Calculated properties

Crystal; Space group; Case; Theory; Remark; Result; measured
Cd4Se2STe; Pmm2; +3% uniaxial strain along [100]; DFT-PBE; doubtful; hole mass (harmonic mean over directions) 0.169 m_e; -
PbSi5N8; Pm; -; DFT-PBE; -; hole mass (harmonic mean over directions) 1.988 m_e; -
MgZn3O4; Cm; -; PW91; -; hole mass (harmonic mean over directions) 0.691 m_e; -
GaInLu2O6; P-3m1; -; DFT-PBEsol; -; hole mass (harmonic mean over directions) 0.557 m_e; -
ZrHfO4; Cmmm; under biaxial strain of +1.5% in the (001) plane, other dimensions fixed; GLLB-SC; doubtful; hole mass (harmonic mean over directions) 2.105 m_e; -
LiInO2; P-6m2; -; DFT-PBEsol; -; hole mass (harmonic mean over directions) 0.944 m_e; -
Al2In3As5; Cm; -; DFT-PBE; doubtful: the gap is so narrow that the bands may be inverted; hole mass (harmonic mean over directions) 0.056 m_e; -
cubic ZrO2; -; -; DFT-PBE; -; "hole mass (harmonic mean over directions) 0.712 m_e; shear modulus (Hill average) 102.8 GPa; Young's modulus (Hill average) 269.4 GPa; elastic constant C11 519.9 GPa; elastic constant C12 93.85 GPa"; "Young's modulus 200 GPa (cubic, ceramic, 293 K), C11 410 GPa (cubic, single crystal, Y2O3-stabilised, 4-20 wt% Y2O3), C12 110 GPa (cubic, single crystal, Y2O3-stabilised, 4-20 wt% Y2O3); ZrO2 (monoclinic, P21/c): shear modulus 97 GPa (polycrystal, extrapolated to zero porosity)"
ZrHf3O8; Amm2; -0.8% [100] uniaxial strain; DFT-PBEsol; doubtful; hole mass (harmonic mean over directions) 1.168 m_e; -
Ge3Sn2SiN8; Pm; +1% [100] uniaxial strain; DFT-PBEsol; doubtful; hole mass (harmonic mean over directions) 3.354 m_e; -
corundum-type Ga2O3; -; +1.5% [1-100] uniaxial strain; DFT-PBE; doubtful; hole mass (harmonic mean over directions) 1.399 m_e; -
CsP4F13; I-4; -; PBE+D3(BJ); -; hole mass (harmonic mean over directions) 4.233 m_e; -